Computed values

Sn2PbBi2 (space group I4/mmm); r2SCAN+SOC; calculated band gap E_g 0.00 eV
ordered In0.75Al0.25P0.5Sb0.5 (space group Amm2), uniaxial [100] strain of -2%; DFT (PBEsol); calculated band gap E_g 0.00 eV